[r2SCAN+rVV10 on rescaled r2SCAN geometries] N1 Nb1 (space group P6̄m2), F bound to the N vacancy, F next to 6 Nb and 8 N (remark: not checked against measurements): binding energy of interstitial fluorine to the vacancy excluding ZPE (positive for attraction) = 3.90 eV, energy released when the vacancy captures an interstitial F atom (positive if exothermic, with r²SCAN zero-point correction) = 3.95 eV